Task: estimate the PBEsol on r2SCAN geometries result for interstitial Mg in amorphous In₂O₃ (charge state q = +2, arithmetic mean over cells) (remark: not checked against measurements; a learned potential made the glass).
Answer: overall barrier to travel 10 Å from the most stable position 1.84 eV

Task: estimate the RPBE//rev-vdW-DF2 result for the reaction Ru(acac)2(CO)2* + H* → Ru(acac)(CO)2* + Hacac* on Ru(0001) precovered with 5.0 H per nm² (1.59 nm² cell, Hacac: acetylacetone (enol), acac: acetylacetonate) (remark: the search may have missed a lower arrangement of the layer; only an estimate, as no saddle converged; the clean surface's cell may differ in width; the clean surface's value is doubtful).
Answer: ETS(covered) − ETS(clean), both relative to the gas phase 0.56 eV